DFT results

At the r2SCAN level, magnesium orthogermanate (No. 74) (4 GPa) shows a longest O bond length in the first coordination shell of 2.030 Å and a change in cell volume of -2.345 %.